Computed values

a-InGaZnO4 (low density, 5.53 g/cc), mean spectrum of 32 random O atoms, defect-free, 1 eV broadening, energy scale calibrated to ZnO's measured peak
functional: LAK with a full core hole on r2SCAN geometries
remark: not checked against measurements; a learned potential made the glass
σ_peak of the O K-edge absorption (single peak): 0.89 Mb